A La_Hf-V_O pair in monoclinic hafnium oxide (3-fold Hf-coordinated O site, mean distance 2.08 Å, total magnetic moment 1 μB for q = 0 and 0 μB for q = -1) was studied in r2SCAN (remark: the host also self-traps holes; such values missed their lab check), where its emission width at 0 K (hole capture at charge -1) equals 0.47 eV. Within DD-r²SCAN, interstitial Hf in diamond cubic Si in Fd-3m (net spin 3 μB at charge +1 and 2 μB at charge 0) (remark: the spin is unsure; such values missed their lab check) is found to have an emission width at 0 K (electron capture at charge +1) of 0.09 eV and an emission width at 0 K (hole capture at charge 0) of 0.10 eV. A H_i-N_i pair in 4H-silicon carbide (total magnetic moment 1 μB for q = +1 and 0 μB for q = 0) was studied in r2SCAN (remark: such values missed their lab check), where its emission width at 0 K (electron capture at charge +1) equals 0.48 eV.